Simulation summary

the Ca0.5Ba0.5SnO3–PbTiO3 heterointerface, strained to Ca0.5Ba0.5SnO3 (001) was studied in a dielectric-dependent hybrid+SOC, where its valence-band offset (first layer minus the second layer) equals -1.806 eV, its computed Eg(first layer) equals 4.005 eV and its computed Eg(second layer) equals 2.296 eV.